Computed values

Formula, Symmetry, Case, Method, Remark, Result
SnPbLi2S2Se2, P2, -, vdW-DF3-opt1, doubtful: it includes the strain energy of another functional's geometry, energy of formation -0.84 eV per atom
Mg3ZnO4, P4/nmm, "F substituting for O (site 1 of 4), 12.5% F", r2SCAN meta-GGA, -, calculated widest gap near the Fermi level 1.495 eV; calculated gap between filled and empty levels 0.000 eV